First-principles data

formula; space group; case; method; remark; result
Cs₃Rb₂CuBiSb; R3m; -; DFT-PBEsol; doubtful; "mean electronic relative permittivity 7.641; long-wavelength refractive index (mean over directions) 2.764"
K₂SCl₄Br₂; I4/m; (101)-oriented surface, 17.0 Å thick layer; DFT-r2SCAN; -; calculated smallest direct gap 2.021 eV
orange mercuric iodide; I4₁/amd; sheet, 1L; rVV10; -; ionization energy 6.44 eV
CoNi₅In₂; I4/mmm; -; DFT-r2SCAN; -; "density of states within about 0.4 eV of the Fermi level 0.819 states/eV per atom; spin polarisation near the Fermi level -58.96 %; largest spin moment on one atom 1.798 μB"
CoNi₂Zn; R3̄m; -; vdW-DF2; -; "density of states within about 0.2 eV of the Fermi level 1.035 states/eV per atom; mean Fermi velocity 2.970 10⁵ m/s; spin polarisation near the Fermi level -52.00 %; largest spin moment on one atom 1.505 μB"
LiBa₂AgP₂; P6̄m2; palladium dopant on a lithium site (Pd_Li), 1/4 substitution; SOGGA; -; substitution energy 0.25 eV
TiPt₄; -; (001) film, ~14 Å thick, indexed on the ordered crystal's axes, outermost Pt replaced by Ni; DFT (LDA); -; density of states within about 0.2 eV of the Fermi level 0.913 states/eV per atom
Hf₃NbMo₂N₆; R3; zirconium dopant on a hafnium site (Zr_Hf) (site 3 of 3), 1/12 substitution; AM05; doubtful: it includes the strain energy of another functional's geometry; substitution energy 0.07 eV
In₄S₃Se₃; Pm; -; r2SCAN+D3(BJ); -; energy of formation -0.71 eV/atom
Mg2PdBi; P4/mmm; (110) surface, 4.6 Å film; r2SCAN+SOC; -; work function 3.99 eV
CaIn₃Bi₂; C2/c; (110)-oriented surface, 11.2 Å thick layer; DFT-HSE06; -; density of states within about 0.2 eV of the Fermi level 0.195 states/eV per atom
Ti₇FeCo₅; Cm; -; SevenNet-0 (machine-learned potential); -; "transverse speed of sound in a polycrystal 1.968 km/s; elastic Debye temperature 279.4 K"
ZrAuIn; P6₃mc; (112̄0)-oriented surface, 11.4 Å thick layer; TM; -; calculated band gap 0.00 eV
HfZr₃C₂N₂; Pmm2; titanium dopant on a zirconium site (Ti_Zr) (site 3 of 3), 1/12 substitution; DFT-HSE06; -; density of states within about 0.4 eV of the Fermi level 0.191 states/eV per atom
Mg4GaSn5; P4/mmm; -; DFT-r2SCAN; -; calculated band gap 0.00 eV
Mg14NbBi; P-6m2; neutral Mg vacancy (next to 1 Bi, 10 Mg and 1 Nb), 48-atom cell, from the pure elements; DFT (LDA); doubtful: it includes the strain energy of another functional's geometry; defect formation energy 1.01 eV